* H-passivated Ge(111) (one H per top-layer Ge), recoil ejection of GeH from the surface, surface-normal impulse toward the vacuum on all of GeH, linked to the slab by 3 Ge–Ge bonds, its Ge located 1.55 Å below the uppermost atom, 1.25 nm² cell at 0 K: r2SCAN molecular dynamics (remark: not checked against measurements) est. post-escape outward K.E. of GeH (recoil energy 7.214 eV) 0.41 eV, est. post-escape outward K.E. of GeH (recoil energy 8.182 eV) 1.46 eV